DFT results

PBEsol predicts that the Ca-Pd-Ag compound CaPd₂Ag (I4/mmm, No. 139) has a magnetic moment of 0.0 μB per atom.

r2SCAN+rVV10 gives CdGa₄P₄S (R3m, No. 160) a shear modulus of 46 GPa and a Young's modulus of 117 GPa.

r²SCAN predicts that the mercury cadmium zinc selenide Hg₂Cd₂ZnSe₅ (I4̄m2, No. 119) has a density of 6.50 g/cm³, an energy above competing phases of 16 meV/atom and a cohesive energy of 2.28 eV/atom.

r2SCAN+rVV10 gives the (213̄0) face of Hf-Ta-Mn compound Hf₂TaMn₃ (P6₃/mmc, No. 194) a surface energy of 2.6 J/m².

HSE06 gives Ca2AlTaO6 (P21/c) a calculated least direct gap of 5.96 eV and a calculated band gap with spin-orbit coupling of 5.80 eV.

r2SCAN+rVV10 gives the Ba-Mg-In compound BaMgIn₁₁ (C2/m, No. 12) a volume of 27 Å³ per atom.

a learned potential, on slabs that it relaxed and DFT didn't predicts that the lanthanum zinc arsenide LaZn₃As₃ (Pnma, No. 62) has a mean surface energy of the equilibrium shape, from slabs that a learned potential relaxed and DFT didn't of 0.76 J/m², a share of the equilibrium shape on its main form of face, from slabs that a learned potential relaxed and DFT didn't of 40 %, a flatness of the equilibrium shape, from slabs that a learned potential relaxed and DFT didn't of 1.22, an elongation of the equilibrium shape, from slabs that a learned potential relaxed and DFT didn't of 1.002 and a sphericity of the equilibrium shape, from slabs that a learned potential relaxed and DFT didn't of 0.89.

r2SCAN+D4 gives chalcopyrite CdSiAs₂ a density of 5.09 g/cm³ and an energy above competing phases of -51 meV/atom. As measured, it has a density of 5.12 g/cm³ (chalcopyrite, 298 K, X-ray).